formula & space group & case & functional & calculated energy band gap [eV] \\
\hline
monoclinic La$_2$Zn$_2$SiGe & C2/m & - & r2SCAN & 0.0 \\
rhombohedral nickel germanide Ni$_3$Ge$_2$(10$\bar{1}$1) surface & R$\bar{3}$m & thickness t = 8.3 Å & LDA & 0.0 \\
triclinic Cd$_2$SiGeP$_3$As & P1 & - & HSE06 & 1.9 \\
tetragonal BaAlGeF(101) surface & P4/nmm & thickness t = 7.7 Å & HSE06 & 0.4 \\